DFT-LDA predicts that In substituting for Si (site 2 of 2) in GeSi5N8 [I-4] (1 in 10) has a net spin moment of the cell of 0.996 μB and a largest spin moment on one atom of 0.110 μB.
DFT-LDA predicts that a substitutional Bi impurity at the Ge site in SnCd2GeO6 [R3] (1/4 substitution) (remark: doubtful) has a net spin moment of the cell of 0.481 μB and a largest spin moment on one atom of 0.078 μB.
HSE06 hybrid DFT predicts that a neutral La-on-Rb antisite in RbLaS2 [R-3m] (under -2% of biaxial strain in the (0001) plane, 28-atom cell) (remark: doubtful) has a net spin moment of the cell of 2 μB.
r2SCAN meta-GGA gives a substitutional Nb impurity at the Hf site in barium hafnium zirconium oxide (Ba2HfZrO6) [P4/mmm] (1/4 substitution) (remark: doubtful: the moment doesn't fit the electron count, so bands are partly filled on this k-mesh) a net spin moment of the cell of 0.630 μB and a largest spin moment on one atom of 0.224 μB.
PBE+D3(BJ) gives a neutral W vacancy (site 2 of 4) in W4Se7Te [P3m1] (36-atom cell) (remark: doubtful) a net spin moment of the cell of 0.232 μB and a largest spin moment on one atom of 0.055 μB.
DFT (PBEsol) gives a neutral P vacancy (site 2 of 2) in Al6P3As2Sb [C2] (36-atom cell) (remark: doubtful: the moment doesn't fit the electron count, so bands are partly filled on this k-mesh) a net spin moment of the cell of 0.874 μB and a largest spin moment on one atom of 0.040 μB.
DFT (PBE) gives a neutral As self-interstitial in ordered AlAs0.75P0.25 [P-43m] (calculated in a cell of 64 atoms) a net spin moment of the cell of 1 μB and a largest spin moment on one atom of 0.227 μB.
DFT (PBE) gives a neutral Al vacancy in MgAl2O4 spinel [Fd-3m] (28-atom cell) a net spin moment of the cell of 3 μB and a largest spin moment on one atom of 0.378 μB.
r2SCAN meta-GGA gives a neutral Zn-on-In antisite in indium gallium zinc oxide (InGaZnO4) [Imma] (calculated in a cell of 28 atoms) a net spin moment of the cell of 1 μB and a largest spin moment on one atom of 0.131 μB.
PBE+D3(BJ) gives a substitutional Cl impurity at the Se site (next to 3 Ga) in GaIn3Te2Se2 [P3m1] (1/8 substitution) (remark: doubtful) a net spin moment of the cell of 0.110 μB and a largest spin moment on one atom of 0.009 μB.
DFT (PBE) gives a neutral H vacancy in a sheet of LiOH (24-atom cell) a net spin moment of the cell of 1 μB and a largest spin moment on one atom of 0.683 μB.
DFT (PBE) gives a substitutional Si impurity at the As site (next to 1 Al and 3 In) in indium gallium aluminum arsenide (In2GaAl2As5) [Cm] (1/15 substitution) (remark: doubtful) a net spin moment of the cell of 0.100 μB and a largest spin moment on one atom of 0.008 μB.